DFT results

| Compound | Space group | Theory | Result |
|---|---|---|---|
| Ba₃Se₄I₂ | C2/c | r2SCAN+rVV10 | gap slope with pressure -30.2 meV/GPa; calculated gap slope with log volume 0.92 eV; calculated least direct gap slope with log volume 0.69 eV; hydrostatic bulk modulus 30.3 GPa |
| Ni2AuIn2 | P4/mbm | r2SCAN meta-GGA | states at Fermi level with spin-orbit coupling 0.52 per eV per atom |
| ScNiPtGa | P-3m1 | r2SCAN meta-GGA | mean Bader charge (Sc) 1.66 e; mean Bader charge (Ni) -0.63 e; mean Bader charge (Pt) -1.34 e; mean Bader charge (Ga) 0.31 e |
| CdGa₄As₄S | R3m | HSE06 hybrid DFT | calculated band gap 1.2 eV |
| Zr2As2TeS | Imm2 | r2SCAN meta-GGA | resistivity times mean free path along worst axis 518 ×10⁻¹⁶ Ω m² |
| Rb4Ce3ScS8 | R-3m | r2SCAN+rVV10 | largest spin moment within a sphere 0.99 μB |
| sodium technetium bromide (NaTc₁₂Br₂₅) | P-1 | r2SCAN+rVV10 | formation energy -0.6 eV per atom |
| chromium tungsten sulfide (CrW₃S₈) | P-6m2 | r2SCAN+rVV10 | density 6.64 g/cm³ |
| Pd-Cu-Bi compound Pd₄Cu₃Bi | P4/mmm | r2SCAN meta-GGA | mean Bader basin volume (Pd) 16.3 Å³; mean Bader basin volume (Cu) 11.6 Å³; mean Bader basin volume (Bi) 18.7 Å³ |
| C₁₄H₁₃NO₄ | Pc | r2SCAN+rVV10 | mean Bader basin volume (C) 9.3 Å³; mean Bader basin volume (H) 6.2 Å³; mean Bader basin volume (O) 17.0 Å³; mean Bader basin volume (N) 11.3 Å³ |
| Mg2Ag7InSb2 | Cmmm | r2SCAN meta-GGA | reflectance (450 nm) 56 %; reflectance (550 nm) 57 %; reflectance (633 nm) 61 %; reflectance (650 nm) 61 % |
| calcium cobalt boride (CaCoB) | P4/nmm | r2SCAN+rVV10 | bulk modulus 63 GPa |
| Ca-Rh-Ga-Sn compound CaRh₂GaSn | P4/nmm | r2SCAN meta-GGA | mean Bader basin volume (Ca) 14.0 Å³; mean Bader basin volume (Rh) 23.3 Å³; mean Bader basin volume (Ga) 15.8 Å³; mean Bader basin volume (Sn) 21.6 Å³ |
| RhAsP | P2₁/c | r2SCAN+SOC | valence spin splitting 0.00 meV; valence spin splitting coefficient α 0.00 eV Å; conduction spin splitting 0.00 meV; conduction spin splitting coefficient α 0.00 eV Å |
| Pd2PtAl | Fmmm | r2SCAN meta-GGA | formation energy -0.7 eV per atom |
| rubidium manganese scandium telluride (RbMnScTe₃) | Cmcm | r2SCAN meta-GGA | Neel temperature 135 K; mean field temperature 262 K; Curie Weiss temperature -320 K; magnon bandwidth 32 meV; fastest magnon speed 21 km/s |